crystal	space group	theory	hole effective mass along [001] [m₀]	hole effective mass along the a axis [m₀]	mh* along b [m₀]
orthorhombic NbAlBr8	Cmcm	r²SCAN+rVV10	1.6	2.5	4.4